Computed values

## Br2NbS2 (#2), atomically thin sheet, 1-layer
HSE06@PBE results
ionization potential: 5.97 eV

## CrGeTe3, atomically thin sheet
DFT (PBEsol) results
ionization potential: 4.87 eV

## AlB5N6 (Cm), sheet, 1 layer
rev-vdW-DF2 results
remark: doubtful
ionization potential: 5.76 eV

## CrSBr (chromium sulfur bromide) (#59), atomically thin sheet, 2-layer-thick film
DFT-LDA results
ionization potential: 5.64 eV

## B1 aluminum nitride(110) surface, t_film = 21.5 Å
r2SCAN meta-GGA results
ionization potential: 4.73 eV
lab value: AlN (P63mc): ionisation energy 9.5 eV (air-exposed epitaxial film, unchanged after sputter and anneal, synchrotron ARUPS)

## MoS4W (#8), atomically thin sheet, 1-layer
DFT-LDA results
ionization potential: 6.09 eV

## Rb2S3 (rubidium trisulfide) (#36), (100) face, t_film = 11.0 Å
PBE+D3(BJ) results
ionization potential: 4.52 eV

## MgCl2 (magnesium dichloride) (#51), atomically thin sheet, 2-layer-thick film
r²SCAN+D3(BJ) results
ionization potential: 7.93 eV